Simulation summary

(11-20) intermetallic FeCoPt surface (space group P-6m2), 6.1 Å thick film | DFT-r2SCAN | surface energy per unit area 2.0 J/m^2
ZnSe (zinc selenide) (space group Cmc2_1) | DFT-r2SCAN | cell parameter a 4.001 angstrom | cell length b 6.926 angstrom | cell parameter along the c axis 6.571 angstrom | density 5.266 g/cc | average distance from each atom to its closest neighbor 2.453 angstrom | average distance from Zn to its 4 nearest neighbors 2.454 angstrom [observed: ZnSe (sphalerite, F-43m): density = 5.264 g/cm³]
B8 AlP | r2SCAN-L | cell volume per atom 16 Å^3/atom
Hf2Ta3VC6 (hafnium tantalum vanadium carbide) (space group C2/m) | DFT-r2SCAN | electronic DOS in a window of about ±0.4 eV centered on the Fermi energy 0.307 states/eV per atom